Calculated properties

Within HSE06 on r2SCAN geometries, an In atom (bonded to 4 O at 2.04 to 2.14 Å) in amorphous InGaZnO4 of low density (4.75 g/cm³) (defect-free, quenched sample 4) (remark: such values missed their lab check, which had only other elements; a learned potential made the glass) is found to have an indium-115 quadrupolar coupling C_Q of 207 MHz.